AM05+U gives a zinc dopant on a vanadium site (Zn_V) in strontium orthovanadate (Sr3V2O8) (space group R-3m) (sublattice concentration 1/4) a net magnetic moment of the simulation cell (spin only) of 3.001 μ_B and a maximum local spin moment of 0.587 μ_B.